1. Ti2S3 (R-3), Ti-site Co (CoTi) (site 2 of 3), 1 in 12: GGA-PBEsol density of states N(E) averaged over approximately E_F ± 0.4 eV 0.602 states/eV per atom, electron spin polarization in an energy window around E_F 0.83 %, max. atomic spin moment m_s 1.370 Bohr magnetons
2. PdCo2Se4 (C2/m): HSE density of states N(E) averaged over approximately E_F ± 0.4 eV 0.278 states/eV per atom, max. Γ phonon freq. (computed cell) 290.0 cm^-1, enthalpy of mixing ΔH_mix from the C2/m end members Pd3Se4 and Co3Se4 73.38 meV/atom
3. In9Ir2Ba (P6/mmm), Ir-site Ru (RuIr), 1 in 4: TM density of states N(E) averaged over approximately E_F ± 0.4 eV 0.243 states/eV per atom
4. Ni2Co6PtIr (Pm): LDA density of states N(E) averaged over approximately E_F ± 0.4 eV 1.326 states/eV per atom, electron spin polarization in an energy window around E_F -47.57 %, max. atomic spin moment m_s 1.737 Bohr magnetons
5. Pd3AuSb8 (R-3), In substituting for Sb (next to 1 Au, 2 Pd and 1 Sb), 1 in 16: r²SCAN density of states N(E) averaged over approximately E_F ± 0.4 eV 0.347 states/eV per atom
6. Ni2Rh2AsP (P4mm), neutral antisite Rh on the As sublattice (RhAs), 24-atom cell: HSE (remark: doubtful: the average over energy may be far from the value at the Fermi level itself, and can even change the other way) density of states N(E) averaged over approximately E_F ± 0.4 eV 0.207 states/eV per atom
7. BaRh2Zn (R-3m), Ag substituting for Rh, 12.5% Ag: r²SCAN density of states N(E) averaged over approximately E_F ± 0.4 eV 0.537 states/eV per atom
8. Pd3PtSr2 (R-3m), Pt-site Zn (ZnPt), 1 in 4: HISS density of states N(E) averaged over approximately E_F ± 0.4 eV 0.305 states/eV per atom